Calculated properties

## fluorite thorium oxide
r2SCAN+rVV10 results
net spin moment: 0.00 Bohr magnetons per atom

## Pd2CaBa2(110) surface (space group P4/mbm, tetragonal)
r2SCAN meta-GGA results
γ_surf: 0.53 J m⁻²

## Sn6Cu3Gd2 (space group I4mm, tetragonal)
r2SCAN meta-GGA results
remark: the magnetic order is undecided
largest atomic magnetic moment: 7.16 Bohr magnetons
magnetization: 0.01 T
Fermi-level spin polarization magnitude: 2 %
FM stabilisation energy against the most favourable competing order: -8 meV per magnetic atom

## PbYCa(001) surface (space group I4/mmm, tetragonal)
DFT (PBE) results
electron work function: 2.95 eV

## crystal of AlN with magnesium doping of 10^16.5 per cm³, thermally annealed at 800 °C following 1150 °C growth at anion share 1 under hydrogen at 10^−1 bar
Our DFT code (r2SCAN) results
remark: hydrogen from H2 or its compound with the anion, whichever gives it the lower chemical potential
EF at 300 K: 0.265 eV

## MoSe2: monolayer MoSe2 with 3 H added and 2 Se removed, structure 9bc075
Our DFT code (PBEsol) results
net change in energy since the start: -0.15 eV

## defect chalcopyrite ZnGa2S4 (space group I-4)
HSE06+D3 results
calculated lowest direct bandgap: 3.68 eV
mass per unit volume: 3.92 g/cm^3
formation energy with respect to competing phases: -33 meV/atom
experiment: density 3.8 g/cm³ (defect chalcopyrite, structure assignment uncertain)

## TlCsF2 (space group P2_1/m, monoclinic)
r2SCAN+rVV10 results
mass per unit volume: 6.56 g/cm^3
formation energy with respect to competing phases: 29 meV/atom
E_coh: 3.60 eV atom⁻¹

## ⅔ NC + ⅓ P on the C face of 3C-SiC(111)
VASP (PBE) results
remark: counted from the hydrogen-terminated face
surface stress change: -5.57 N/m

## AlSrGeH(0001) surface (space group R-3m, rhombohedral)
r2SCAN+rVV10 results
γ_surf: 0.47 J m⁻²

## NiAs-type platinum monobismuthide(11-20) surface
learned potential, on a structure that it relaxed and DFT didn't results
H adsorption energy from a machine-learned potential (structure relaxed with the same potential): -0.25 eV
O adsorption energy from a machine-learned potential (structure relaxed with the same potential): 2.07 eV
adsorption energy of H relative to that of O from a machine-learned potential (structures relaxed with the same potential): -2.32 eV

## ZnCu2Pt3 (space group Cmmm, orthorhombic)
r2SCAN meta-GGA results
average volume per atom: 13.7 Å^3/atom

## GaP containing 10^17.3 Be atoms/cm³, grown at 750 °C and anion richness 0.3 (0 = anion-poor, 1 = anion-rich)
Our DFT code (r2SCAN) results
log₁₀(p/cm⁻³): 17.26
solute supersaturation Δμ: -0.990 eV

## Hg knocked out of GaAs at −1.5% strain
VASP (LDA) results
threshold displacement energy: 9.53 eV
barrier height for the return path: 0.187 eV

## NiLaBC (space group P4/nmm, tetragonal)
r2SCAN meta-GGA results
average volume per atom: 13.9 Å^3/atom

## PtSrF6 (space group R-3, rhombohedral)
an optimally tuned hybrid with spin-orbit coupling results
calculated band gap: 7.67 eV

## KNaO (space group P4/nmm)
HSE06+D3 results
average volume per atom: 15.1 Å^3/atom

## CuBiSe2(0001) surface (space group P6_3mc, hexagonal)
r2SCAN+rVV10 results
remark: may be polar
γ_surf: 0.34 J m⁻²

## CdI2-type magnesium diiodide(0001) surface (space group P-3m1, trigonal)
r2SCAN+rVV10 results
γ_surf: 0.10 J m⁻²

## NbSBr (space group R3m, rhombohedral)
r2SCAN meta-GGA results
mass per unit volume: 4.96 g/cm^3
formation energy with respect to competing phases: 18 meV/atom
E_coh: 4.81 eV atom⁻¹

## crystal of ZnTe with phosphorus doping of 10^16.8 per cm³, thermally annealed at 400 °C following 1000 °C growth at anion share 0.5 under hydrogen at 10^0 bar
VASP (PBEsol with hybrid band edges) results
remark: in holes, at the solubility limit
log10 of the doping limit in cm⁻³: 19.15

## AlZrPd2 (space group R-3m, rhombohedral), spin-unpolarized
r2SCAN meta-GGA results
mass per unit volume: 8.12 g/cm^3
E_coh: 5.20 eV atom⁻¹
DOS at the Fermi level: 0.496 per eV per atom

## manganese dibromide (space group P-3m1, trigonal)
r2SCAN+rVV10 results
formation energy from the elements: -1.22 eV atom⁻¹
experiment: formation enthalpy -384.9 kJ/mol, or -1.33 eV/atom (hexagonal, 298 K)

## potassium tetrafluoropalladate(II) (space group C2/m, monoclinic)
r2SCAN+rVV10 results
formation energy from the elements: -2.41 eV atom⁻¹

## 10^17.3 cm⁻³ Ga-doped silicon grown at a temperature of 800 °C
HSE (25% exact exchange in Si, 33% in Ge) defect energies with mass action results
remark: an upper limit
log10 of the number of compensating elementary charges per cm³: 12

## Cu2O, doped with 10^18.3 cm⁻³ Na, grown at 1100 °C with anion share 1 and 10^−2 bar of hydrogen, annealed at 775 °C
VASP (PBEsol with hybrid band edges) results
remark: hydrogen from H2 or its compound with the anion, whichever gives it the lower chemical potential
log10 of the number of compensating elementary charges per cm³: 19.83

## LuSF (space group R-3m, rhombohedral)
HSE06 hybrid DFT results
calculated lowest direct bandgap: 4.50 eV
mass per unit volume: 6.73 g/cm^3
experiment: LuSF (hexagonal β, P63/mmc): density 6.73 g/cm³ (X-ray density)

## B4O5S (space group P1)
r2SCAN+rVV10 results
energy gain upon hole self-trapping: 0.50 eV
depth of the hole polaron level: 1.32 eV

## LuSeCl (space group Pmmn), (001) surface
r2SCAN+rVV10 results
γ_surf: 0.12 J m⁻²

## Sr3BN3 (space group P4/mmm)
HSE06 hybrid DFT results
calculated band gap: 1.33 eV

## PaCsO3 (space group C2/m, monoclinic)
HSE06 hybrid DFT results
calculated band gap: 4.99 eV

## CdPd2Ca2(100) surface (space group P4/mbm, tetragonal), alternative slab cut
r2SCAN+rVV10 results
γ_surf: 1.05 J m⁻²